Calculated properties

Task: estimate the r2SCAN result for Pd5Co3 in P4/mmm, no. 123.
Answer: V/N 13.6 Å^3/atom